Calculated properties

- single Ti atom adsorbed at a close-packed step of Mo(110): RPBE E(step foot) − E(terrace) -0.718 eV
- amorphous InGaZnO4, Ga atom (bonded to 5 O; to 6 O without the defect; 2.26 Å from the defect) at an O vacancy holding two H (charge +2; as one H on metal and a hydroxyl; the missing O was bonded to 2 In, 1 Ga and 1 Zn; nearest metals In at 2.0 Å, Zn at 2.1 Å, Ga at 2.3 Å, In at 2.8 Å and Zn at 3.2 Å): HSE06 on r2SCAN geometries (remark: such values missed their lab check; a learned potential made the glass) gallium-71 quadrupolar coupling C_Q 19.5 MHz
- hydroxylated m-ZrO2 (-111) surface, bridging OH density 4.5 nm⁻², following replacement of 1.5 OH nm⁻² by F, 1.33 nm² cell: r2SCAN+rVV10 number of broken back bonds per cell 0.0
- a-In–Ga–Zn–O with cation ratio In:Ga:Zn = 2:3:1, In atom (neighbours O at 2.06, 2.10, 2.10, 2.12 and 2.27 Å; nearest metal Zn at 2.99 Å; 5.24 Å from the defect) at an O vacancy (charge +1; the missing O was bonded to 2 Ga and 1 Zn; nearest metals Ga at 1.8 Å, Zn at 2.1 Å, Ga at 2.2 Å, Zn at 2.8 Å and Ga at 3.2 Å): HSE06 on r2SCAN geometries (remark: a learned potential made the glass; it may ionize in a larger cell; this form is never the stable one in HSE06) s-projected atomic spin population (PAW sphere) 0.006 electrons, on-site p spin magnetisation within the PAW radius 0.003 electrons, local d spin magnetization in the PAW sphere 0.001 electrons
- SiO + H⁺ dissociation channel of the isolated, rearranged Si(O)H⁺ ion: ωB97M-V//ωB97X-D3(BJ) (remark: not checked against measurements) 0 K dissociation energy 8.26 eV
- HfO2:La (6.25 cat%) in the monoclinic P21/c phase with compensating V_O on 1.56% of sites, clamped to the polar phase's (001) plane at -2% biaxial strain, in its own lowest orientation, one quasi-random Hf30La2O63 cell: DFT (LDA) (remark: not checked against measurements) min(apc, bpc, cpc) 4.903 Å, intermediate pseudo-cubic cell parameter 5.107 Å, maximum pseudocubic lattice parameter 5.300 Å
- the gas-phase dissociative electron attachment e⁻ + CI2 → CI⁻ + I: ωB97M-V//ωB97X-D3(BJ) (remark: not checked against measurements) thermochemical threshold at 0 K 0.24 eV
- amorphous WO3 with 4.1 OH/nm² (model of the native oxide on W), reaction O-H* + MoO2Br2 → O-MoO2Br* + HBr, 1.46 nm² cell: r2SCAN+rVV10 (remark: not checked against measurements; one patch of a glass that a learned potential made) final-state energy with products adsorbed, relative to reactants at infinite separation -0.37 eV, net reaction energy with reactants and products at infinite separation -0.09 eV, product desorption energy 0.28 eV
- host In-O bond close to the interface of an amorphous Al2O3 film on amorphous InGaZnO4, 2.0 Å into the amorphous InGaZnO4 from interface 1, total charge 0, reaction: among the atoms of In-O + HF, a step that breaks In-O, In-O, In-O, In-O, Zn-O, O-Al and O-H and forms In-O, In-O, In-F, In-O, O-Al, O-Al and O-H: HISS (remark: one path at one site in one model; may include a change elsewhere in the stack; not checked against measurements) initial-state energy on the reaction path, measured from the bare neutral site and isolated HF -0.81 eV, final-state energy relative to the isolated neutral site and gas-phase HF -1.55 eV
- bulk crystalline MgO (space group Fm-3m), etch reaction MgO(s) + 2 CF3COOH(g) → Mg(CF3COO)2(g) + H2O(g): HSE06-D3(BJ)//r2SCAN+rVV10 (remark: only r2SCAN+rVV10 has a lab check's verdict) overall reaction energy per removed atom 1.22 eV
- bare amorphous HfO2, etch step CH3Cl(g) → CH3 (on 1 O) + Cl (on 1 Hf) (CH3Cl breaking its C-Cl bond), 1.19 nm² cell: r2SCAN+rVV10 (remark: one patch of a glass that a learned potential made) r(Cl-C) at the TS, bond broken 2.34 Å, lower bound on the imaginary frequency of the transition state 490 cm^-1
- OsAl (space group Pm-3m), Al on Os's site: LAK + defect scattering theory (remark: not checked against measurements; spin-orbit coupling would change it) specific residual resistivity (dilute limit) 7.90 μΩ cm per at.%
- MeOH adsorbed on α-cristobalite SiO2(101) with 4.9 Si-CH3 per nm², coverage 0.61 per nm², intact: r2SCAN+rVV10 shortest H-bond length, O-H···O, measured from the adsorbate's H to the acceptor O 2.11 Å, largest C-H bond length change upon adsorption 0.007 Å, largest O-H bond length change upon adsorption 0.005 Å, largest C-O bond length change upon adsorption -0.001 Å
- otherwise H-passivated 4H-SiC(0001) surface with bilayer-high steps, reaction C2H4(g) → C2H4* (addition to dangling bonds; one C atom bonds to the bare site) at a bare C atom at a step's edge, a neighbouring C bears H, 2.62 nm² cell: transition-state theory on r2SCAN+rVV10 (remark: this method missed its lab check on barriers) log10 of the gas-surface reaction rate in s⁻¹ per free site at a reactant gas pressure of 1 Torr and 1100 °C 1.8, log10 of the gas-surface reaction rate in s⁻¹ per free site at a reactant gas pressure of 1 Torr and 1350 °C 2.0, log10 of the gas-surface reaction rate in s⁻¹ per free site at a reactant gas pressure of 1 Torr and 1600 °C 2.2
- amorphous In-Ga-Zn oxide (In:Ga:Zn = 1:2:1), O atom (bonded to 1 In and 2 Ga; 3.06 Å from the defect) at an O vacancy holding one H (charge +1; as H on metal; the missing O was bonded to 1 In, 2 Ga and 1 Zn; nearest metals Zn at 1.9 Å, In at 2.0 Å, Ga at 2.4 Å, Ga at 2.9 Å and Ga at 3.2 Å): HSE06 on r2SCAN geometries (remark: such values missed their lab check; a learned potential made the glass; includes a lasting rearrangement of the glass) ¹⁷O QCC (C_Q) 6.02 MHz
- surface decomposition of MoF5* to MoF4* + F* on the Si termination of Mo5Si3(110): harmonic transition-state theory on RPBE//rev-vdW-DF2 (remark: it probably has a faster way to split) log10 k_fwd (s⁻¹) at 200 °C 12.8, log10 k_fwd (s⁻¹) at 300 °C 12.8, log10 k_fwd (s⁻¹) at 400 °C 12.8, log10 kb (s⁻¹ per site, unit coverages) at 300 °C 8.9, log10 of the fraction of gas-phase collisions with the surface that lead to reaction at 300 °C 0.0